| Formula | Symmetry | System | lab value | Functional | Remark | Result |
|---|---|---|---|---|---|---|
| ScPdAs (scandium palladium arsenide) | F-43m | - | - | r²SCAN, of the electrons alone, at long wavelengths | - | birefringence Δn 0.000; refractive index 4.051 |
| intermetallic RuHg3 | Pm-3m | - | - | r2SCAN | the magnetic order is undecided | net spin moment 0.00 μ_B/atom |
| KSnAs3O6 | R3 | - | - | r2SCAN | - | effective hole mass m_h* along the direction of largest mass 11.24 m0; VB1–VB2 splitting at the VBM 0.37 eV; smallest vertical gap to the next band up among states near the conduction band edge 0.43 eV; smallest separation ΔE_min to the next band for near-edge hole states 0.24 eV; magnitude of the exchange splitting of the conduction band edge 0.00 eV; magnitude of the exchange splitting of the valence band edge 0.00 eV |
| intermetallic Pd7Be | R3 | - | - | r2SCAN | the magnetic order is undecided | largest site-resolved magnetic moment 0.21 Bohr magnetons; volume magnetization μ_0M 0.10 T; magnitude of the spin polarization at the Fermi level 32 %; FM stabilisation energy against the most favourable competing order 1.3 meV per magnetic atom |
| TlNbTe2 | R3m | - | - | vdW-DF3-opt2 | - | formation energy from the elements -0.38 eV atom⁻¹ |
| HgICl | Pmc21 | - | - | r²SCAN+D4 | - | mean atomic volume 34.1 Å³ per atom |
| MoO2F2 | Cmcm | - | - | r²SCAN+rVV10 | - | maximum zone-center phonon frequency without the nonanalytic correction 904 cm^-1; frequency of the most intense Raman mode in the 120–400 cm⁻¹ range 353 cm^-1; Raman efficiency of the most intense line between 120 and 400 cm⁻¹ 157.4 10⁻⁹ per cm and steradian; total Raman scattering efficiency in the 120–400 cm⁻¹ range (excluding LO modes) 452.0 10⁻⁹ per cm and steradian; peak area of the strongest Raman mode in the 120–400 cm⁻¹ region normalized to the area of the entire spectrum 4 % |
| LaNiGe (lanthanum nickel germanide) | P213 | - | - | r²SCAN+rVV10 | - | mean atomic volume 20.8 Å³ per atom |
| Pd4ZnAl3 | R-3m | wavelength: 633, thickness: 10 | - | PBEsol | - | minimum plasma frequency over polarization directions 7.35 eV; reflectivity at 633 nm 79 %; quasi-static Q_LSPR (−ε_1/ε_2) at 633 nm 2.61; lightness in CIE L*a*b* colour space 78; a* 14; b* 38 |
| zinc-blende ZnSe | F-43m | - | - | r²SCAN+rVV10 | - | rate of energy dissipation of a hot electron by POP scattering 0.678 eV/ps; mean time between polar phonon emissions by a hot electron 31.9 fs; effective mass m* of hot electrons 0.143 m0; hot-hole cooling rate due to polar phonons 1.459 eV/ps; hot-hole polar optical phonon emission time 14.8 fs; hot-hole effective mass m_h* 0.723 m0 |
| PbBiO2I | I4mm | - | - | r²SCAN+rVV10 | - | net spin moment 0.00 μ_B/atom |
| LaTcSi (lanthanum technetium silicide) | P4/nmm | - | - | linear response in PBEsol | - | electron-phonon coupling constant 0.47 |
| rock-salt ZrC | Fm-3m | - | bulk modulus = 223 GPa (cubic, polycrystal, 293 K) | r²SCAN, Reuss's bound at 300 K | - | r2SCAN-calculated K_Reuss at room temperature 224 GPa |
| intermetallic BaPt2Cd2 | I4/mmm | - | - | r²SCAN+rVV10 | - | formation energy from the elements -0.63 eV atom⁻¹ |
| Rb2(NO2)Cl | Cm | - | - | HSE06+D3 | - | net spin moment 0.00 μ_B/atom |
| Li3Al2Nb3O12 | R3 | - | - | HSE06 | - | calculated E_g (direct) 4.77 eV |